{"compound": "Ba3In2Sb4", "space_group": "C2/m", "method": "r2SCAN+rVV10", "V_zz at the In nucleus [×10²¹ V/m²]": -7.46, "indium electric field gradient (EFG) asymmetry parameter": 0.21, "magnitude of the In quadrupole coupling constant [MHz]": 139, "maximum indium nuclear quadrupole resonance (NQR) frequency [MHz]": 23.1}
{"compound": "Ni4PdCu4", "space_group": "I4/mmm", "method": "r2SCAN", "PDOS(E_F) of nickel 3d orbitals per eV per atom of Ni": 1.07, "PDOS(E_F) of palladium 4d orbitals per eV per atom of Pd": 0.36, "PDOS(E_F) of copper 3d orbitals per eV per atom of Cu": 0.20}
{"compound": "CaMg4Ag", "space_group": "Pmma", "method": "r2SCAN", "DOS at the Fermi level [per eV per atom]": 0.44}
{"compound": "CaAgZn11", "space_group": "C2/m", "method": "r2SCAN", "average Bader charge of Ca [e]": 1.36, "average Bader charge of Ag [e]": -0.54, "average Bader charge of Zn [e]": -0.07}
{"compound": "PdZr2Se6", "space_group": "C2/m", "method": "r2SCAN+rVV10", "average Bader charge of Pd [e]": 0.06, "average Bader charge of Zr [e]": 1.92, "average Bader charge of Se [e]": -0.65}
{"compound": "La3Ni3Si7", "space_group": "Amm2", "method": "r2SCAN", "reflectivity at 450 nm [%]": 50, "reflectivity at 550 nm [%]": 53, "reflectivity at 633 nm [%]": 55, "reflectivity at 650 nm [%]": 56}
{"compound": "1T-titanium ditelluride", "space_group": "P-3m1", "method": "r2SCAN+rVV10", "V_zz at the Ti nucleus [×10²¹ V/m²]": -2.76, "titanium electric field gradient (EFG) asymmetry parameter": 0.00, "magnitude of the Ti quadrupole coupling constant [MHz]": 16.5, "maximum titanium nuclear quadrupole resonance (NQR) frequency [MHz]": 3.53, "V_zz at the Te nucleus [×10²¹ V/m²]": -8.34, "tellurium electric field gradient (EFG) asymmetry parameter": 0.00}
{"compound": "Ca3La2Rh2", "space_group": "C2/m", "method": "r2SCAN", "compression modulus [GPa]": 32}
{"compound": "Sc3AuN", "space_group": "C2/c", "method": "r2SCAN", "Sc–N nearest-neighbor distance [Å]": 2.22, "Sc–Au nearest-neighbor distance [Å]": 2.75}
{"compound": "Ca2YPt4Ga3", "space_group": "P-4m2", "method": "r2SCAN", "occupation n_4d per Y atom": 2.2, "E_F-referenced center of mass of the occupied Y 4d partial DOS [eV]": -2.96, "occupation n_5d per Pt atom": 9.1, "E_F-referenced center of mass of the occupied Pt 5d partial DOS [eV]": -3.63, "occupation n_4s per Ga atom": 1.3, "E_F-referenced center of mass of the occupied Ga 4s partial DOS [eV]": -6.88}
{"compound": "ScTi3", "space_group": "Pmmn", "method": "r2SCAN", "real part of the dielectric constant at a wavelength of 633 nm": -0.95, "imaginary permittivity ε″ at 633 nm": 26}
{"compound": "neodymium metaphosphate", "space_group": "C222_1", "method": "r2SCAN", "44 component of the elastic stiffness tensor in Voigt notation [GPa]": 14.7, "55 component of the elastic stiffness tensor in Voigt notation [GPa]": 21.8, "66 component of the elastic stiffness tensor in Voigt notation [GPa]": 32.7}